Computed values

Crystal  Symmetry  Case  Theory  Result
Cs$_2$MgH$_4$  #139  -  SevenNet-l3i5+D3(BJ) (machine-learned potential)  lowest optical phonon at the zone centre (negative if imaginary) -236.2 cm⁻¹
VMoSi$_3$Ge  #8  +4.5% (100) biaxial strain  HSE06  lowest optical phonon at the zone centre (negative if imaginary) 155.8 cm⁻¹
CsAgHfF$_6$  #149  +6.75% shear deformation between [1$\bar{1}$00] and [11$\bar{2}$0]  r²SCAN  lowest optical phonon at the zone centre (negative if imaginary) 21.58 cm⁻¹
gallium sesquitelluride  #109  -0.75% (001) biaxial strain  GGA-PBEsol  lowest optical phonon at the zone centre (negative if imaginary) 27.41 cm⁻¹
rutile tantalum(IV) oxide  -  -  PET-OMat-S (machine-learned potential)  lowest optical phonon at the zone centre (negative if imaginary) 78.37 cm⁻¹
LiSr$_2$CuO$_4$  #123  at the lattice parameters of LiSr$_2$AgO$_4$  HSE06  lowest optical phonon at the zone centre (negative if imaginary) -77.65 cm⁻¹
zinc silicon diphosphide  #33  -  PET-MAD-S 1.6 (machine-learned potential)  lowest optical phonon at the zone centre (negative if imaginary) 86.16 cm⁻¹
sodium ozonide  #4  -  r²SCAN  lowest optical phonon at the zone centre (negative if imaginary) 80.79 cm⁻¹
Sc2Au3Zn  P-3m1  -  HSE06  lowest optical phonon at the zone centre (negative if imaginary) 31.44 cm⁻¹
Ta$_3$Al$_5$  #65  -  GGA-PBEsol  lowest optical phonon at the zone centre (negative if imaginary) 94.94 cm⁻¹; electron-phonon coupling constant λ 0.400; electrons' mean free path at 300 K 8.059 nm
IrIn$_6$  #123  pressurized to 1 GPa  GGA-PBEsol  lowest optical phonon at the zone centre (negative if imaginary) 35.64 cm⁻¹
RhPd$_5$  #123  -2% (100) biaxial strain  r²SCAN  lowest optical phonon at the zone centre (negative if imaginary) 73.41 cm⁻¹